{"formula": "TiNiCo₄", "sg": "F-43m", "xc": "MACE-MPA-0 (machine-learned potential)", "isotropic shear modulus μ (Hill approximation) [GPa]": 81.86, "E_Hill [GPa]": 217.2, "C11 [GPa]": 298.2, "C12 [GPa]": 164.0, "C44 [GPa]": 93.49, "isotropic Poisson ratio (VRH)": 0.327}